{"formula": "F interstitial near the SiO2/Si(001) interface (model 2)", "case": "1.3 Å into Si from interface 1, 2 Si bonds at q = +1, 1 Si bonds at q = -1", "xc": "HISS", "remark": "one site in one model; a metastable level in HSE06; includes a wider rearrangement of the stack; its rebonding leaves an atom further out short of a bond; the defect moves or rebonds away from this site; its depth differs with its charge; the same calculation in HSE06 missed its lab check", "0/-1 trap level above the silicon valence band edge [eV]": 0.76}
{"formula": "Si", "case": "substitutional In atom neighboring a substitutional C atom, charge 0, spin 1/2, about Cs symmetry, nucleus: Si with 3 Si at 2.33 to 2.35 Å and 1 In at 2.56 Å, 4.05 Å from the atom with the most spin", "xc": "DD-PBE0 on HSE06 geometries", "remark": "the cell is far too small for this state; the isotropic part lacks core polarization", "A_iso(²⁹Si) [MHz]": 3.51, "²⁹Si dipolar hyperfine coupling T (A∥ = a_iso + 2T) [MHz]": -1.62}
{"formula": "α-quartz SiO2(10-10) with 7.6 vicinal silanols per nm²", "case": "etch step (*O)3Si(OH) + HCl(g) → (*O)2SiCl(OH) + *OH (HCl breaking the Si-O back bond), 1.31 nm² cell", "xc": "transition-state theory on r2SCAN+rVV10", "remark": "this method missed its lab check on barriers", "common logarithm of the rate in s⁻¹ per empty site for crossing the barrier from the gas at 1 Torr and 25 °C": -28.0, "common logarithm of the rate in s⁻¹ per empty site for crossing the barrier from the gas at 1 Torr and 250 °C": -15.0, "common logarithm of the rate in s⁻¹ per empty site for crossing the barrier from the gas at 1 Torr and 600 °C": -8.0, "log10 of the rate constant in s⁻¹ for reaction from the adsorbed state at 25 °C": -24.3, "log10 of the rate constant in s⁻¹ for reaction from the adsorbed state at 250 °C": -8.6, "log10 of the rate constant in s⁻¹ for reaction from the adsorbed state at 600 °C": -0.2}
{"formula": "Sb-site-doped InSb (F-43m) with 9.0×10²⁰ Te atoms per cm³ (6.25% of that sublattice)", "case": "periodic impurity array (q = 0), undoped r2SCAN+rVV10 latt. params., w/o SOC", "xc": "r2SCAN meta-GGA", "remark": "the same calculation in HSE06 missed its lab check; the sampled k-points may miss some valleys", "Fermi energy measured from the top of the valence band [eV]": 1.190, "shift of the absorption edge to higher energy [eV]": 1.158, "optical effective mass of electrons m*_opt [m_e]": 0.210, "bare plasma frequency ω_p [eV]": 2.43}
{"formula": "a single Ti adatom on V(110)", "xc": "transition-state theory on PBEsol", "remark": "the same calculation in r2SCAN+rVV10 missed its lab check on barriers; only a scale, as the barrier is under 3 kT", "hopping rate per path in the easiest direction at 250 °C [s⁻¹]": 3.6e+11, "hopping rate per path in the easiest direction at 400 °C [s⁻¹]": 6.1e+11}
{"formula": "MoC", "sg": "P-6m2", "case": "Rh on Mo's site", "xc": "r2SCAN meta-GGA", "remark": "not checked against measurements", "Rh impurity formation energy, referenced to bulk Rh and bulk Mo [eV]": 1.81}
{"formula": "MgO in the rock-salt structure with Ba occupying 4 of the 16 Mg sites in the cell", "case": "single stress-free SQS cell, P1, axes a_pc ≤ b_pc ≤ c_pc", "xc": "DFT-LDA", "remark": "not checked against measurements; the rock-salt cell is probably only metastable; the rock-salt cell is partly reconstructed; includes local shifts around the defects", "mean Mg polar displacement ⟨u_a⟩ [Å]": 0.063, "mean Mg polar displacement along the b axis [Å]": 0.255, "average polar displacement of Mg along c [Å]": 0.202, "ionic contribution to the polarization based on formal charges [μC/cm²]": 29.2}
{"formula": "zircon-type ZrSiO4", "case": "vacancy on the Si sublattice neighboring a vacancy on the O sublattice, charge -3, spin 1/2, about Cs symmetry, nucleus: Zr with 7 O at 2.00 to 2.36 Å, 3.71 Å from the atom with the most spin", "xc": "PBEsol on HSE06 geometries", "remark": "hardly checked against measurements for such a metal; much of the isotropic part may be the PAW potential's error; the isotropic part is numerically unsure by about 3 MHz; the orbital term is left out, and may be large; the isotropic part lacks core polarization", "isotropic hyperfine parameter a for zirconium-91 [MHz]": -31.2}